DFT results

At the r2SCAN level, ScGa₃ (R3̄m) shows an interband imaginary permittivity ε″ at 3 eV of 16 and an interband imaginary permittivity ε″ at 5 eV of 9.9.
According to r2SCAN, NbVMn₄ (F4̄3m) has an interband imaginary permittivity ε″ at 0.5 eV of 97, an interband imaginary permittivity ε″ at 0.75 eV of 74, an interband imaginary permittivity ε″ at 1 eV of 61, an interband imaginary permittivity ε″ at 1.25 eV of 45, an interband imaginary permittivity ε″ at 1.5 eV of 35 and an interband imaginary permittivity ε″ at 2 eV of 31.
At the r2SCAN level, Co2CuAl3 (P4/mmm) shows an interband imaginary permittivity ε″ at 0.5 eV of 56, an interband imaginary permittivity ε″ at 0.75 eV of 45, an interband imaginary permittivity ε″ at 1 eV of 38, an interband imaginary permittivity ε″ at 1.25 eV of 27, an interband imaginary permittivity ε″ at 1.5 eV of 22 and an interband imaginary permittivity ε″ at 2 eV of 12.
At the r2SCAN level, TiTa₂W₈ (C2/m) shows an interband imaginary permittivity ε″ at 3 eV of 19 and an interband imaginary permittivity ε″ at 5 eV of 19.